Simulation summary

1. surface reaction cyclo[C(CCH)CCHCHCH](ads) → cyclo[C(CC)CCHCHCH](ads) + H(ads) on CoAl(110) with mixed Al/Co termination: harmonic transition-state theory on optB88-vdW//rev-vdW-DF2 (remark: the same calculation in rev-vdW-DF2 missed its lab check on barriers) log10 of the forward rate constant in s⁻¹ (200 °C) 3.2, log10 of the forward rate constant in s⁻¹ (300 °C) 5.0, log10 of the forward rate constant in s⁻¹ (400 °C) 6.3, log10 of the backward rate constant in s⁻¹ (300 °C, per site at unit coverages) 5.2
2. wurtzite AlN (P63mc), O on N's site next to a vacancy of N, charge 0, atom: O with 4 Al at 1.83 to 2.10 Å, part of the defect: DFT-r2SCAN Bader charge of O (ground state) -1.78 e
3. supported Pt_6 cluster on bare c-TaN(100) with a distorted substrate, lowest form found, unreacted with the surface: RPBE (remark: the same calculation in r2SCAN+rVV10 missed its lab check; rests on an intact structure that is metastable against reacting with the surface; a soft, vacancy-free slab, unlike the real crystal) energy to split into adsorbed clusters of 4 and 2 atoms 1.82 eV
4. hydroxylated monoclinic ZrO2 (-111) surface with a bridging OH density of 4.5 nm⁻², reaction MoCl5 → MoCl4* + Cl* at a full inhibitor layer of bis(dimethylamino)dimethylsilane (bound by SiMe2(NMe2)2 + H* → SiC4H12N* + C2H7N; 2.3 per nm²), less one molecule per cell,, 1.33 nm² cell: r2SCAN+rVV10 (remark: not checked against measurements; in the adsorbed product the ligand only bridges to the surface; other bonds change too) reaction energy (from the separated reactants to the adsorbed products) -3.43 eV
5. HF adsorbed on fluorinated wurtzite ZnO(10-10), with 11.9 F per nm², coverage 0.75 per nm², reacted: split into F (on Zn) and H (on O), 1 F-H bond opened: RPBE-D3//r2SCAN+rVV10 (remark: not checked against measurements; the surface is metastable, as it has a lower form; other products may be lower) reactive adsorption energy from the gas (negative if exothermic) -0.74 eV
6. gaseous Pt(CO)2(SMe2)⁺, doublet, cation of: dicarbonyl(dimethyl sulfide)platinum: ωB97X-D3(BJ) Hirshfeld spin population on the dimethyl sulfide ligand 0.23
7. Cu (Fm-3m), cleavage through a sheet of Si on Cu sites in the (111) plane, 4.52 Si per nm² or 1 per 4 primitive cells of the plane, neutral cell, cut between atomic planes 2.06 Å apart: RPBE on rescaled r2SCAN geometries (remark: the same calculation in r2SCAN missed its lab check) change in the relaxed work of separation per Si atom (its segregation energy from the crystal to the new surface, negative if it embrittles) -0.31 eV, relative change in the relaxed work of separation (from the pure crystal's) -9.7 %
8. InP (indium(III) phosphide) (F-43m, cubic), under a constant hydrostatic pressure of 8 GPa, in tension along [100], other stresses relaxed, stress and strain counted from the hydrostatic state: RPBE (remark: not checked against measurements; in r2SCAN an instability sets in before the peak) ideal tensile strength (first peak of the true stress) 20.0 GPa, engineering tensile strain at the peak stress 30 %
9. ScAl7N8 (Cm), C on Al's site, an ordered alloy, on the 2a site with 4 N neighbours at a mean 1.91 Å: DFT-HSE06 (remark: a charge may not be stable; this method missed its lab check) lowest stable charge -3 e
10. GaN (wurtzite), Mg content 4.17% and Zr content 4.17% of cation sites, stress-free, one quasi-random Ga44Mg2Zr2N48 cell: DFT-PBEsol (remark: not checked against measurements) static permittivity perpendicular to c (at fixed strain) 10.39, static permittivity along c (at fixed strain) 11.81
11. Si(OH)2F–OSiH3 + H3O⁺(aq) (Si–O acid hydrolysis, SiO2 cluster model), 2 further explicit waters, etchant at 1 mol/L, associative path: ωB97M-V/SMD//B3LYP-D4 (remark: this method missed its lab check; probably too high, as the hydronium must stay beside the bond) Gibbs energy barrier at 25 °C (largest rise from the reactants or any minimum reached first) 78.3 kJ/mol, log10 of the Eyring rate per bond in s⁻¹ (25 °C, 1 mol/L of etchant) -0.9, log10 of the second-order Eyring rate constant per bond in L mol⁻¹ s⁻¹ (25 °C, dilute limit) -0.9
12. amorphous In-Ga-Zn oxide (In:Ga:Zn = 1:3:2), O atom (neighbours Ga at 1.93 Å (which has 4 O), Ga at 1.96 Å (4 O), Ga at 1.99 Å (4 O), In at 2.44 Å (4 O); 2.37 Å from the defect) at an O vacancy holding two H (charge 0; as two H on metals; the missing O was bonded to 2 In and 1 Ga; nearest metals In at 1.8 Å, Ga at 1.8 Å, In at 2.3 Å, Ga at 3.1 Å and Ga at 3.2 Å): HSE06 ΔSCF on r2SCAN geometries (remark: not checked against measurements; a learned potential made the glass) core-level O 1s binding-energy shift (relative to its element's mean in the defect-free film) 0.42 eV
13. Si(111), with one H on each top Si atom, reaction Si-H* + SiH2(NEt2)2 → Si-SiH2(NEt2)* + HNEt2 (ligand exchange on a hydrogen-ended surface), 1.15 nm² cell: RPBE//r2SCAN+rVV10 (remark: not checked against measurements) activation barrier (from the adsorbed state) 1.06 eV, transition-state energy (relative to the separated reactants) 1.58 eV, reverse barrier (from the adsorbed products) 0.68 eV, overall barrier (largest rise from any state to a later one, desorption included) 1.58 eV
14. amorphous 4:2:3 indium-gallium-zinc oxide, O atom (neighbours Ga at 1.81 Å (which has 4 O), Ga at 1.85 Å (4 O), Zn at 2.13 Å (4 O), In at 2.35 Å (6 O); 3.1 Å from the defect) at an O vacancy (charge +2; the missing O was bonded to 1 In, 1 Ga and 2 Zn; nearest metals Zn at 2.3 Å, Zn at 2.3 Å, Ga at 2.9 Å, Ga at 3.2 Å and In at 3.7 Å): LAK ΔSCF on r2SCAN geometries (remark: not checked against measurements; a learned potential made the glass; includes a lasting rearrangement of the glass; without the cell's charged background, about 0.2 eV higher per unit of positive charge) core-level O 1s binding-energy shift (relative to its element's mean in the defect-free film) 1.26 eV
15. clean TiN(100) slab, C atom (in CH3O2S; bonded to 3 H and S) of reacted MeSO3H (split into CH3O2S (on Ti) and OH (on Ti)), coverage 0.86 per nm²: RPBE ΔSCF on r2SCAN+rVV10 geometries (remark: its lab check passed, but had no case like this; other products may be lower; the hole is probably overscreened in this small cell) core-level C 1s binding energy (from the Fermi level, calibrated to one measured line) 285.96 eV
16. pair of W(110) electrodes separated by amorphous HfO2, Hf atom (bonded to 4 O at 2.00 to 2.04 Å and 1 W at 3.18 Å; 2.5 Å into the amorphous HfO2 from the electrode's outer plane) in a stack: LAK ΔSCF on r2SCAN geometries (remark: atoms' shifts narrowly missed their lab check; one small model of the interface; the stack has a lower, rebuilt form; a final state screened by an electron from the metal, up to 1 eV under the poorly screened one; the oxide's binding energies are probably too high) difference of the Hf 4f binding energy from that of gaseous HfF4 (the solid's counted from the Fermi level, and the gas's from the vacuum level) -9.33 eV
17. SiO2 on Si0.75Ge0.25(110) pseudomorphic to Si, Si atom (bonded to 1 O at 1.66 Å and 3 Si at 2.33 to 2.37 Å; 0.7 Å into the Si0.75Ge0.25 from the interface) in a stack: DFT-HSE06 (remark: one small model of the interface) intrinsic-atomic-orbital (IAO) charge of Si (ground state) 0.51 e
18. Ca/Ta co-substituted AlN in the layered hexagonal phase, kept flat, with cation-site fractions of 4.17% and 2.08%, respectively, stress-free, one quasi-random Al45Ca2TaN48 cell: r2SCAN+rVV10 (remark: not checked against measurements) lattice constant a 3.326 Å, lattice constant c 4.184 Å
19. zinc blende AlN doped with 16.7% Y on the cation sites, stress-free, one quasi-random Al40Y8N48 cell: DFT (LDA) (remark: not checked against measurements) lattice constant a 4.479 Å
20. non-crystalline SiC hydrogenated to 42 at.% H (cell formula Si40C44H60), reaction Si-H + H2 → Si-H + H2 of one molecule with one Si-H bond, at one 1.5 Å bond picked for a low product, with the attacked Si bonded to 1 H and 3 C, and the leaving H to 1 Si: PBE0-D3(BJ) on r2SCAN+rVV10 geometries (remark: the glass is a bond-switching model) calculated gap of the cell at Γ (before the molecule comes) 4.32 eV, calculated gap of the cell at Γ (with the molecule beside it, before it reacts) 4.33 eV, calculated gap of the cell at Γ (at the transition state) 4.33 eV, calculated gap of the cell at Γ (in the product) 4.32 eV
21. pristine Ru(0001), band of the up-and-down vibration of H bonded to three Ru (one mode per cell) at the reacting site before the step Et* + H* → C2H6 (earlier: C2H6 dissociates at a bond to H), 1.0 nm² cell: DFT-PBEsol (remark: such values missed their lab check in r2SCAN+rVV10) harmonic wavenumber 1154 cm-1
22. monoclinic HfO2 (P21/c), As on Hf's site, net spin 1 μB at charge 0 and 0 μB at charge -1: DFT-HSE06 (remark: one charge is never the lowest (negative U); such barriers missed their lab check, and real ones can be far lower) classical capture barrier from the configuration-coordinate curves (electron capture at charge 0) 1.25 eV, Marcus capture barrier (electron capture at charge 0) 1.68 eV
23. ZnInGaO4 (indium gallium zinc oxide) (R3m, rhombohedral), Bi_Zn center: DFT-HSE06 (remark: spin-orbit coupling matters here, and is left out; the host's gap may be too narrow) transition level above valence band (+3/+2) 0.88 eV, transition level below conduction band (+3/+2) 2.16 eV, transition level above valence band (+2/+1) 1.12 eV, transition level below conduction band (+2/+1) 1.92 eV
24. beta-gallia, As_O center, threefold (two tetrahedral Ga neighbors) O site, charge +1, no free-carrier scattering, 1e20 defects/cm³, 300 K, relaxation-time approximation: HSE06 (partly with r2SCAN force constants) + T-matrix and Boltzmann transport (remark: the same calculation in r2SCAN missed its lab check on dopants that give free carriers; the defect's scattering is probably a little low) phonon frequency (below which 50% of the heat is carried) 2.0 THz, phonon mean free path (below which 50% of the heat is carried) 71 nm
25. one Pt atom on free-standing monolayer 1H-MoS2 with a 21.8° tilt boundary of pentagons and heptagons, with S-S bonds: rev-vdW-DF2 on r2SCAN+rVV10 geometries (remark: the same calculation in r2SCAN+rVV10 missed its lab check) binding energy (at its deepest site, against the free atom, positive if bound) 5.92 eV, energy relative to the free atom (at the transition state for passing through) -4.32 eV, energy relative to an adatom on the pristine sheet (at its deepest site) -2.84 eV, energy relative to an adatom on the pristine sheet (at the transition state for passing through) -1.24 eV
26. the gas-phase reaction MoOCl4 + SiH(OSiH3)3 → MoH(OSi(OSiH3)3)Cl4, second reactant: a molecular model of a hydride; surface modeled: silica: transition-state theory with Eckart tunneling on PW6B95-D3(BJ)//ωB97X-D3(BJ) (remark: not checked against measurements) log10 of the rate constant in cm³ molecule⁻¹ s⁻¹ (100 °C, high-pressure limit) -27.7, log10 of the rate constant in cm³ molecule⁻¹ s⁻¹ (200 °C, high-pressure limit) -25.3, log10 of the rate constant in cm³ molecule⁻¹ s⁻¹ (300 °C, high-pressure limit) -23.7, log10 of the rate constant in cm³ molecule⁻¹ s⁻¹ (400 °C, high-pressure limit) -22.5
27. Ni3Si (Pm-3m), Si on Ni's site paired with interstitial Ni, lowest such form found: RPBE + dilute-defect thermodynamics with r2SCAN vibrations (remark: not checked against measurements; uses lower magnetic states in which it wasn't relaxed) log10 of the equilibrium concentration per lattice site at 400 °C (stoichiometric crystal) -22.8, log10 of the equilibrium concentration per lattice site at 400 °C (0.2 at.% excess Ni) -26.2, log10 of the equilibrium concentration per lattice site at 400 °C (0.2 at.% excess Si) -19.3
28. elementary step CN* -> C* + N* on the Mo(321) surface: harmonic transition-state theory on rev-vdW-DF2 (remark: this method missed its lab check on barriers) log10 of the forward rate constant in s⁻¹ (200 °C) 1.3, log10 of the forward rate constant in s⁻¹ (300 °C) 3.3, log10 of the forward rate constant in s⁻¹ (400 °C) 4.7, log10 of the backward rate constant in s⁻¹ (300 °C, per site at unit coverages) 1.4
29. gaseous IrF4, 10 Pa in 100 Pa of N2: unimolecular rate theory on r2SCAN-D4//PBE0-D3(BJ) (remark: the same calculation in ωB97M-V missed its lab check on main-group rates) log10 of an upper bound on the total one-step unimolecular decomposition rate in s⁻¹ (100 °C) -41.9, log10 of an upper bound on the total one-step unimolecular decomposition rate in s⁻¹ (200 °C) -29.8, log10 of an upper bound on the total one-step unimolecular decomposition rate in s⁻¹ (300 °C) -22.1, log10 of an upper bound on the total one-step unimolecular decomposition rate in s⁻¹ (400 °C) -16.7
30. methylated amorphous SiO2 (a model of SiOCH), with 2.8 Si-CH3 and 1.4 OH per nm², carrying the product of O-H* + Ru(C6H6)(chd) → O-Ru(C6H6)(chd·H)*, reaction Ru(C6H6)(chd·H)* + H2 → RuH(C6H6)(chd·H)* + H* (with that H on an atom that held the fragment), 1.45 nm² cell, gas at 10 Pa: transition-state theory on optB88-vdW//r2SCAN+rVV10 (remark: not checked against measurements; a by-product's leaving isn't counted; a lower path may exist; a product has no bond to the surface, and might desorb; one patch of a glass that a learned potential made; other bonds change too; the product can fall back, so it assumes a further step that takes 1 s; the slab may have a lower form; with estimated vibrations) log10 of the net rate per site in s⁻¹, ignoring competing reactions (150 °C) -11.8, log10 of the net rate per site in s⁻¹, ignoring competing reactions (250 °C) -9.1, log10 of the net rate per site in s⁻¹, ignoring competing reactions (350 °C) -8.8, log10 of the net rate per site in s⁻¹, ignoring competing reactions (450 °C) -9.1
31. epitaxial two-monolayer Ru film constrained to the in-plane lattice of its Ir(111) substrate: r2SCAN+rVV10 (remark: the added element's arrangement is assumed) work function 4.96 eV
32. interstitial O in amorphous In-Zn oxide (In:Zn = 1:3), charge 0, as a peroxide ion, with O bonded to Zn at 1.98 Å, In at 2.13 Å, and O bonded to Zn at 1.95 Å, Zn at 2.16 Å, Zn at 2.19 Å: DFT-r2SCAN (remark: a learned potential made the glass) O-O bond length 1.492 Å, highest harmonic wavenumber of the defect's atoms, with the host held 847 cm-1, mean Bader charge of that O -0.71 e